{"compound": "amorphous InGaZnO4 (a-InGaZnO4)", "system": "O atom (bonded to 1 In, 1 Ga and 2 Zn at 1.88 to 2.45 Å), defect-free, quenched sample 3", "method": "HSE06 on r²SCAN geometries", "remark": "such values missed their lab check; a learned potential made the glass", "electric quadrupole coupling constant C_Q of the O-17 nucleus [MHz]": 1.90}